{"formula": "ScF3(100) surface at its five-coordinated site", "case": "reaction Sc(OCH3)2* + F* + Si(CH3)3(OCH3)(g) → Sc(OCH3)3* + SiF(CH3)3(g) at a top Sc atom (originally bonded to 5 F), 1.62 nm^2 surface supercell", "xc": "r²SCAN+rVV10", "remark": "not checked against measurements; a state may be metastable", "reaction energy of the ligand's uptake [eV]": 0.23}
{"formula": "hexagonal ZnO (P63mc) in which Hf substitutes for 1.39% of the Zn (dopant concentration 5.9×10²⁰ cm⁻³)", "case": "periodic dopants in charge state q = 0, undoped lattice parameters from r2SCAN, w/o SOC", "xc": "LAK on r²SCAN geometries", "remark": "not checked against measurements", "Fermi level above the conduction band edge (undoped host with as many electrons in jellium) [eV]": 1.185}
{"formula": "clean (110) surface of tungsten", "case": "bis(ethylcyclopentadienyl)ruthenium adsorbed on a full inhibitor layer of ethanol (bound by EtOH → C2H5O* + ½ H2; 6.7 per nm²), 1.48 nm² surface unit cell, gas-phase pressure of 10 Pa", "xc": "transition-state theory on rev-vdW-DF2//r²SCAN+rVV10", "remark": "not checked against measurements; with estimated vibrations", "log10 of the equilibrium fractional coverage by the intact molecule, ignoring reactions (250 °C)": -9.7}
{"formula": "otherwise H-covered Si(111)", "case": "reaction GeCl4(g) → GeCl3* + Cl* (dissociative adsorption) at two neighbouring top atoms (bare Si and bare Si), 1.15 nm² cell", "xc": "HSE06-D3(BJ)//r²SCAN+rVV10", "remark": "not checked against measurements", "adsorption energy before reaction (negative if bound) [eV]": -0.57, "reaction energy (from the separated reactants to the product) [eV]": -3.52}
{"formula": "vapor-phase ligand metathesis of HfF4 with TiCl4 giving HfClF3 and TiCl3F", "xc": "collision-limit rate theory on CCSD(T)//ωB97X-D3(BJ)", "remark": "not checked against measurements; no saddle was found, and the real rate may be far lower", "log10 of an upper bound on the rate constant in cm³ molecule⁻¹ s⁻¹ (100 °C, high-pressure limit)": -9.8, "log10 of an upper bound on the rate constant in cm³ molecule⁻¹ s⁻¹ (200 °C, high-pressure limit)": -9.7, "log10 of an upper bound on the rate constant in cm³ molecule⁻¹ s⁻¹ (300 °C, high-pressure limit)": -9.7, "log10 of an upper bound on the rate constant in cm³ molecule⁻¹ s⁻¹ (400 °C, high-pressure limit)": -9.6}
{"formula": "Sn(NMe2)4 adsorbed on 4H-SiC(0001), with one OH on each top Si atom", "case": "not dissociated, surface concentration 1.02E14 cm-2", "xc": "HSE06-D3//r²SCAN+rVV10", "remark": "not checked against measurements; an idealized termination", "adsorption energy (negative if bound) [eV]": -0.87}
{"formula": "Si-N bond breaking by aqueous N(CH3)4⁺/OH⁻ etchant in the Si nitride model cluster SiF3-NHSiH3", "case": "with 3 extra water molecules treated explicitly, 1 mol L⁻¹ preassembled etchant, via an associative pathway", "xc": "r²SCAN-D4/SMD//B3LYP-D4", "remark": "this method missed its lab check", "Gibbs energy of the product complex relative to the separated reactants (25 °C) [kJ/mol]": -99.7}
{"formula": "copper dialuminide", "sg": "I4/mcm", "case": "randomly distributed O interstitials, 2.9 defects per 100 lattice sites", "xc": "LDA on PBEsol geometries", "density of states at the Fermi level [states/(eV atom)]": 0.30}
{"formula": "wurtzite-structure GaN with 16.7% of its cation sites occupied by In", "case": "stress-free, Ga40In8N48 SQS supercell, one configuration", "xc": "r²SCAN+rVV10", "remark": "not checked against measurements", "static permittivity perpendicular to c (at fixed strain)": 10.10, "static permittivity along c (at fixed strain)": 11.20}
{"formula": "Mo_3 on TiN(111) whose next N layer is fully replaced by F", "case": "lowest-energy structure lying parallel to the surface", "xc": "r²SCAN+rVV10", "remark": "an idealized termination", "shortest Mo-Mo distance within the cluster [Å]": 2.09, "shortest distance to a surface F atom [Å]": 2.22, "net Bader charge on the cluster [e]": 0.95, "net Hirshfeld spin moment on the cluster [μB]": 1.0, "adhesion energy against the free cluster frozen in this shape (positive if bound) [eV]": 1.41}
{"formula": "monoclinic hafnium oxide", "case": "H_{i}-Zr_{Hf} pair, overall spin moment 0 μB when the defect charge is +1, 1 μB when it is 0", "xc": "DD-r²SCAN", "remark": "one charge is never the lowest (negative U); the host also self-traps holes; such values missed their lab check", "emission width at 0 K (hole capture at charge 0) [eV]": 0.55}
{"formula": "gaseous SiMe2Et", "case": "name: ethyldimethylsilicon", "xc": "r²SCAN-D4//ωB97X-D3(BJ)", "remark": "not checked against measurements", "vertical ionization energy [eV]": 7.26, "adiabatic ionization energy [eV]": 6.22, "vertical electron affinity [eV]": 0.18, "anion vertical detachment energy [eV]": 1.26}